DFT results

## AgSbO3 (silver antimonate) (Pmma)
an optimally tuned hybrid (PBE-based) results
tuned percentage of short-range HF exchange: 40.7 %
position variance ⟨r²⟩ − ⟨r⟩² of the tuning Wannier function: 0.71 Å²

## Cd11Si4O18F2 (P4mm)
an optimally tuned hybrid (PBE-based) results
tuned percentage of short-range HF exchange: 31.3 %
position variance ⟨r²⟩ − ⟨r⟩² of the tuning Wannier function: 0.83 Å²

## BaCu2SnS4 (CBTS) (C2221)
an optimally tuned hybrid (PBE-based) results
tuned percentage of short-range HF exchange: 28.3 %
position variance ⟨r²⟩ − ⟨r⟩² of the tuning Wannier function: 0.73 Å²

## Ba3Sr3Be2O8 (P1)
an optimally tuned hybrid (PBE-based) results
tuned percentage of short-range HF exchange: 25.2 %
position variance ⟨r²⟩ − ⟨r⟩² of the tuning Wannier function: 1.68 Å²

## GeSe2 (germanium diselenide) (P42/nmc)
an optimally tuned hybrid (PBE-based) results
tuned percentage of short-range HF exchange: 29.7 %
position variance ⟨r²⟩ − ⟨r⟩² of the tuning Wannier function: 2.26 Å²

## barite (barium sulfate)
an optimally tuned hybrid (PBE-based) results
tuned percentage of short-range HF exchange: 40.2 %
position variance ⟨r²⟩ − ⟨r⟩² of the tuning Wannier function: 3.13 Å²

## LiAgP2S6 (C2/m)
an optimally tuned hybrid (PBE-based) results
tuned percentage of short-range HF exchange: 35.0 %
position variance ⟨r²⟩ − ⟨r⟩² of the tuning Wannier function: 1.97 Å²

## Li4ZnGe2Te3S4 (C2)
an optimally tuned hybrid (PBE-based) results
tuned percentage of short-range HF exchange: 33.9 %
position variance ⟨r²⟩ − ⟨r⟩² of the tuning Wannier function: 2.91 Å²

## SrZn2N2 (P-3m1)
an optimally tuned hybrid (PBE-based) results
tuned percentage of short-range HF exchange: 15.7 %
position variance ⟨r²⟩ − ⟨r⟩² of the tuning Wannier function: 2.62 Å²

## Li3BaCaPN4 (P21)
an optimally tuned hybrid (PBE-based) results
tuned percentage of short-range HF exchange: 21.8 %
position variance ⟨r²⟩ − ⟨r⟩² of the tuning Wannier function: 3.35 Å²

## (As4SeS2)(As4S3)2 (Cm)
an optimally tuned hybrid (PBE-based) results
tuned percentage of short-range HF exchange: 31.4 %
position variance ⟨r²⟩ − ⟨r⟩² of the tuning Wannier function: 4.11 Å²

## wolframite-type gallium tantalate (P2/c)
an optimally tuned hybrid (PBE-based) results
tuned percentage of short-range HF exchange: 24.6 %
position variance ⟨r²⟩ − ⟨r⟩² of the tuning Wannier function: 1.05 Å²

## AuIn17Sb6S36 (Pm)
an optimally tuned hybrid (PBE-based) results
tuned percentage of short-range HF exchange: 22.0 %
position variance ⟨r²⟩ − ⟨r⟩² of the tuning Wannier function: 2.54 Å²

## CdBe3Te4 (I-42m)
an optimally tuned hybrid (PBE-based) results
tuned percentage of short-range HF exchange: 34.9 %
position variance ⟨r²⟩ − ⟨r⟩² of the tuning Wannier function: 3.43 Å²

## ZrRuTe (F-43m)
an optimally tuned hybrid (PBE-based) results
tuned percentage of short-range HF exchange: 4.4 %
position variance ⟨r²⟩ − ⟨r⟩² of the tuning Wannier function: 5.01 Å²

## Zn2TeS (I-42d)
an optimally tuned hybrid (PBE-based) results
tuned percentage of short-range HF exchange: 33.7 %
position variance ⟨r²⟩ − ⟨r⟩² of the tuning Wannier function: 3.60 Å²

## Sr24MnNbW6N32 (Cm)
an optimally tuned hybrid (PBE-based) results
tuned percentage of short-range HF exchange: 14.9 %
position variance ⟨r²⟩ − ⟨r⟩² of the tuning Wannier function: 2.24 Å²

## Hf2GeSiO8 (I-4m2)
an optimally tuned hybrid (PBE-based) results
tuned percentage of short-range HF exchange: 28.5 %
position variance ⟨r²⟩ − ⟨r⟩² of the tuning Wannier function: 0.95 Å²

## chalcopyrite cadmium tin phosphide (I-42d)
an optimally tuned hybrid (PBE-based) results
tuned percentage of short-range HF exchange: 20.2 %
position variance ⟨r²⟩ − ⟨r⟩² of the tuning Wannier function: 3.76 Å²

## In7Ga16SbN24 (Pm)
an optimally tuned hybrid (PBE-based) results
tuned percentage of short-range HF exchange: 6.1 %
position variance ⟨r²⟩ − ⟨r⟩² of the tuning Wannier function: 4.66 Å²

## K2VSbSeS4 (Pnma)
an optimally tuned hybrid (PBE-based) results
tuned percentage of short-range HF exchange: 36.0 %
position variance ⟨r²⟩ − ⟨r⟩² of the tuning Wannier function: 2.49 Å²

## beta-Y2Si2O7 (C2/m)
an optimally tuned hybrid (PBE-based) results
tuned percentage of short-range HF exchange: 33.1 %
position variance ⟨r²⟩ − ⟨r⟩² of the tuning Wannier function: 0.95 Å²

## Li3Ti3Ta5Ir8Si8 (Amm2)
an optimally tuned hybrid (PBE-based) results
tuned percentage of short-range HF exchange: 9.7 %
position variance ⟨r²⟩ − ⟨r⟩² of the tuning Wannier function: 2.55 Å²

## Cs4Rb2MgV2PoO8 (P-3m1)
an optimally tuned hybrid (PBE-based) results
tuned percentage of short-range HF exchange: 48.8 %
position variance ⟨r²⟩ − ⟨r⟩² of the tuning Wannier function: 4.04 Å²

## MgZn7O8 (P3m1)
an optimally tuned hybrid (PBE-based) results
tuned percentage of short-range HF exchange: 29.0 %
position variance ⟨r²⟩ − ⟨r⟩² of the tuning Wannier function: 0.91 Å²

## Ba2ZnGaAsO3 (P21/c)
an optimally tuned hybrid (PBE-based) results
tuned percentage of short-range HF exchange: 26.2 %
position variance ⟨r²⟩ − ⟨r⟩² of the tuning Wannier function: 3.21 Å²

## TlIn5GaO9F3 (P1)
an optimally tuned hybrid (PBE-based) results
tuned percentage of short-range HF exchange: 21.2 %
position variance ⟨r²⟩ − ⟨r⟩² of the tuning Wannier function: 1.27 Å²

## TlCuZn6Be6S14 (R3)
an optimally tuned hybrid (PBE-based) results
tuned percentage of short-range HF exchange: 31.6 %
position variance ⟨r²⟩ − ⟨r⟩² of the tuning Wannier function: 2.07 Å²

## GaAlSb2 (P-4m2)
an optimally tuned hybrid (PBE-based) results
tuned percentage of short-range HF exchange: 27.0 %
position variance ⟨r²⟩ − ⟨r⟩² of the tuning Wannier function: 3.84 Å²

## Cu3Al7O12 (P-31m)
an optimally tuned hybrid (PBE-based) results
tuned percentage of short-range HF exchange: 25.6 %
position variance ⟨r²⟩ − ⟨r⟩² of the tuning Wannier function: 0.75 Å²

## RbCuHfS3 (Cmcm)
an optimally tuned hybrid (PBE-based) results
tuned percentage of short-range HF exchange: 30.0 %
position variance ⟨r²⟩ − ⟨r⟩² of the tuning Wannier function: 2.34 Å²

## Mg4Sc5In3S16 (P2)
an optimally tuned hybrid (PBE-based) results
tuned percentage of short-range HF exchange: 31.1 %
position variance ⟨r²⟩ − ⟨r⟩² of the tuning Wannier function: 2.08 Å²